First-principles data

At the AMSET in r2SCAN with spin-orbit coupling level, orthorhombic CsLi2Sb in Pmmn (temperature: 300, carriers: electrons, doping: 19) shows an electron mobility at 300 K (AMSET) of 43 cm2/V·s, an n-type Seebeck coefficient S (10¹⁹ cm⁻³, 300 K, AMSET) of -163 uV/K and a (S²σ)_max (n-type, T = 300 K, AMSET) of 4.7 μW/(cm K²).
At the AMSET in r2SCAN with spin-orbit coupling level, tetragonal TiGeO4 in I41md (temperature: 300, carriers: electrons, doping: 19) shows an electron mobility at 300 K (AMSET) of 24 cm2/V·s, an n-type Seebeck coefficient S (10¹⁹ cm⁻³, 300 K, AMSET) of -281 uV/K and a (S²σ)_max (n-type, T = 300 K, AMSET) of 6.9 μW/(cm K²).